drift-diffusion with the PBEsol barrier (HSE06 oxide band edges) gives TiN on 1.8 nm HfO2 and 0.78 nm SiO2, cap plane with 1 Y a threshold voltage (Vt) of -0.366 V and an areal carrier density in the channel of 16.3 10¹²/cm².
PBE predicts that TiC gate on 2.1 nm HfO2 over a 0.5 nm SiO2 interlayer (3 O-plane and 4 contact-plane sites vacant, 4 N incorporated in the second plane) has a threshold voltage (Vt) of -0.0525 V, a log10 gate leakage of -2.51 A/cm², an areal carrier density in the channel of 13.7 10¹²/cm², an effective work function φ_eff of 4.15 eV and a work of separation (WoS) of 10.1 J m⁻².